1. an O vacancy near the interface of HfO2 on GaAs(110), 4.2 Å into the amorphous HfO2 from interface 1, the upper (110) face of GaAs against HfO2, at a site bonded to 4 Hf, Fermi level at the VBM of GaAs, against O2 molecules: HISS (remark: one site in one model; includes a wider rearrangement of the stack; not checked against measurements) formation energy (charge 0) 6.58 eV, formation energy (charge -1) 8.19 eV
2. MoCp2 adsorbed on Si-terminated hexagonal MoSi2(10-11): RPBE//rev-vdW-DF2 (remark: the same calculation in rev-vdW-DF2 missed its lab check; the surface itself rearranges) formation energy (against Mo(s), CH4(g) and H2(g)) 12.77 eV
3. near-interfacial O vacancy in the Al2O3/InAs(001) heterostructure (In-terminated substrate), 1.1 Å into the amorphous Al2O3 from interface 2, the lower cation-terminated (001) face of InAs against Al2O3, at a site bonded to 2 Al + 1 In, Fermi level at the VBM of InAs, against O2 molecules: HSE (remark: one site in one model; not checked against measurements) formation energy (charge 0) 4.54 eV
4. silicon vacancy near the interface of SiO2 with the two polar faces of 4H-SiC in model 4, 1.3 Å into the 4H-SiC from interface 2, the C face, (000-1), of 4H-SiC against SiO2, at a site bonded to 4 C, Fermi level at the VBM of 4H-SiC, against Si: HSE (remark: one site in one model; the defect moves or rebonds away from this site; includes a wider rearrangement of the stack; its rebonding leaves an atom further out short of a bond; not checked against measurements) formation energy (charge 0) 4.03 eV
5. adsorbed W(CH3)(CH) on W(110): optB88-vdW//rev-vdW-DF2 (remark: the same calculation in rev-vdW-DF2 missed its lab check) formation energy (against W(s), CH4(g) and H2(g)) 1.18 eV
6. oxygen adatom on C2H5-precovered ruthenium (0001) (4.9 × 10¹⁴ C2H5 per cm²), surface cell area 1.02 nm²: RPBE//rev-vdW-DF2 (remark: the same calculation in rev-vdW-DF2 missed its lab check on clean surfaces; the layer has a lower arrangement that the search missed; the search may have missed a lower arrangement of the layer) formation energy (against H2O(g) and H2(g)) -0.12 eV, change in adsorption energy from the clean surface (positive if weaker) 0.06 eV
7. interstitial hydrogen near the SiO2-on-Si0.75Ge0.25(110) interface, Si0.75Ge0.25 strained to Si, 4.3 Å into the amorphous SiO2 from interface 1, bonded to 1 Si at charge +1, bonded to 1 Si at charge -1, Fermi level at the VBM of Si0.75Ge0.25, against H2 molecules: HSE (remark: one site in one model; not checked against measurements) formation energy (charge 0) 2.33 eV
8. atomic H adsorbed on Ru/Si-terminated CsCl-type RuSi(110) precovered with 2.1 tmm per nm², 0.97 nm² cell, tmm: trimethylenemethane: r²SCAN+rVV10//rev-vdW-DF2 (remark: the same calculation in rev-vdW-DF2 missed its lab check on clean surfaces) formation energy (against H2(g)) -0.34 eV, change in adsorption energy from the clean surface (positive if weaker) -0.07 eV
9. V_Ge near the SiO2/Si0.25Ge0.75(001) interface (Si0.25Ge0.75 strain-relaxed), interface 2, 9.0 Å on the Si0.25Ge0.75 side, 3 Ge + 1 Si coordination at the site, E_F = E_V of Si0.25Ge0.75, vs. Ge: r²SCAN (remark: one site in one model; not converged with the cell's size; not checked against measurements) formation energy (charge +1) 3.68 eV, formation energy (charge -2) 3.57 eV, formation energy (charge -3) 4.23 eV
10. SiHCl2 adsorbed on Si-terminated Mo3Si(110) precovered with 8.9 Cl per nm², 1.35 nm² cell: RPBE//rev-vdW-DF2 (remark: the same calculation in rev-vdW-DF2 missed its lab check on clean surfaces; the layer rearranges into a higher form than its reference, and a lower one may exist) formation energy (against HCl(g), SiH4(g) and H2(g)) 0.98 eV, change in adsorption energy from the clean surface (positive if weaker) 3.00 eV
11. Al(C2H5)3Br on Al-terminated D0₂₃-ZrAl3(110): RPBE//rev-vdW-DF2 (remark: the same calculation in rev-vdW-DF2 missed its lab check) formation energy (against Al(s), HBr(g), CH4(g) and H2(g)) 3.46 eV
12. O interstitial in an amorphous In-Ga mixed oxide (In:Ga = 1:5 by moles of metal), site hosting a peroxide (O–O) dimer at q = 0, O neighbours Ga at 1.97, 2.01 Å, partner O neighbours Ga at 1.95 Å and In at 2.23 Å, n-type limit with E_F at the CBM, O chemical potential from ½O2: HISS (remark: a learned potential made the glass; not checked against measurements, and a related check on crystals missed; one site in one model) formation energy (charge -2) -2.39 eV